Simulation summary

| crystal | symmetry | case | functional | result |
|---|---|---|---|---|
| monoclinic Sr2GeTe2S2 | P2_1/m | - | HSE06+SOC | undoped Seebeck coefficient (600 K) -238 μV/K; undoped Seebeck coefficient (900 K) -213 μV/K |
| orthorhombic chromium uranate | Pbcn | temperature: 300 K | r²SCAN+U | lattice thermal conductivity (a) 13 W/(m K); lattice thermal conductivity (b) 7.3 W/(m K); lattice thermal conductivity (c) 12 W/(m K) |
| MgTi3N | Pm-3m | - | r²SCAN | plasma energy 3.2 eV; root mean square Fermi speed 0.32 ×10⁶ m/s; states of both spins at Fermi level 0.58 per eV per atom; electron phonon coupling lambda 0.35; transport electron phonon coupling 0.38; phonon energy below which half of the transport coupling lies 24 meV |
| triclinic TeSe2 | P1 | - | r²SCAN and r²SCAN+rVV10 | highest polar longitudinal frequency 222 cm-1 |